Crystal; Space group; Theory; Result
CaY2; Cmcm; r2SCAN; "Y 4d electron count per atom (filled states) 2.1; mean energy of the filled yttrium 4d states measured from the Fermi level -0.91 eV"
CoSnO3; R3c; r²SCAN+U; "O 2p electron count per atom (filled states) 5.1; band center ε_2p − E_VBM of occupied O states -3.30 eV"
hexagonal Hf₃Ti₂As₃; P6₃/mcm; r2SCAN; "As 4p electron count per atom (filled states) 3.7; mean energy of the filled arsenic 4p states measured from the Fermi level -4.75 eV"
monoclinic RbTl₂PuCl₆; P2₁/c; r²SCAN+U; "Rb 4p electron count per atom (filled states) 6.0; band center ε_4p − E_VBM of occupied Rb states -10.15 eV; Tl 6s electron count per atom (filled states) 1.9; band center ε_6s − E_VBM of occupied Tl states -3.95 eV; Tl 6p electron count per atom (filled states) 0.7; Pu 6d electron count per atom (filled states) 1.8"
Sc6GeTe2Se3; C2/m; r2SCAN; "Sc 3d electron count per atom (filled states) 1.9; mean energy of the filled scandium 3d states measured from the Fermi level -2.91 eV; Ge 4s electron count per atom (filled states) 1.4; mean energy of the filled germanium 4s states measured from the Fermi level -8.99 eV; Ge 4p electron count per atom (filled states) 3.4; mean energy of the filled germanium 4p states measured from the Fermi level -2.41 eV"
rhombohedral Li₃Tm₃ZrS₈; R-3m; r2SCAN; "Tm 5d electron count per atom (filled states) 1.8; Zr 4d electron count per atom (filled states) 2.5; S 3p electron count per atom (filled states) 4.8; band center ε_3p − E_VBM of occupied S states -1.93 eV"
triclinic Re₂Te₃Se; P-1; r²SCAN+rVV10; "Re 5d electron count per atom (filled states) 6.0; band center ε_5d − E_VBM of occupied Re states -3.00 eV; Te 5s electron count per atom (filled states) 1.8; band center ε_5s − E_VBM of occupied Te states -11.66 eV; Te 5p electron count per atom (filled states) 4.1; band center ε_5p − E_VBM of occupied Te states -3.47 eV"
La2Pt2Ag; P4/mbm; r2SCAN; "La 5d electron count per atom (filled states) 2.1; mean energy of the filled lanthanum 5d states measured from the Fermi level -2.88 eV; La 4f electron count per atom (filled states) 0.2; mean energy of the filled lanthanum 4f states measured from the Fermi level -2.63 eV; Pt 5d electron count per atom (filled states) 9.0; mean energy of the filled platinum 5d states measured from the Fermi level -3.31 eV"
monoclinic LiSr₂AtO₆; C2/m; r2SCAN; "At 6p electron count per atom (filled states) 1.5; band center ε_6p − E_VBM of occupied At states -5.09 eV; O 2p electron count per atom (filled states) 5.1; band center ε_2p − E_VBM of occupied O states -1.64 eV"
orthorhombic V₁₂InAl₃; Pmmm; r2SCAN; "Al 3p electron count per atom (filled states) 2.7; mean energy of the filled aluminum 3p states measured from the Fermi level -2.62 eV"
La4FeZn; C2/c; r2SCAN; "La 5d electron count per atom (filled states) 2.4; mean energy of the filled lanthanum 5d states measured from the Fermi level -1.25 eV; La 4f electron count per atom (filled states) 0.1; mean energy of the filled lanthanum 4f states measured from the Fermi level -0.93 eV; Fe 3d electron count per atom (filled states) 6.7; mean energy of the filled iron 3d states measured from the Fermi level -2.20 eV"
RuRh6Pt; P4/mmm; r2SCAN; "Ru 4d electron count per atom (filled states) 7.1; mean energy of the filled ruthenium 4d states measured from the Fermi level -3.13 eV; Rh 4d electron count per atom (filled states) 8.1; mean energy of the filled rhodium 4d states measured from the Fermi level -3.12 eV; Pt 5d electron count per atom (filled states) 8.8; mean energy of the filled platinum 5d states measured from the Fermi level -3.83 eV"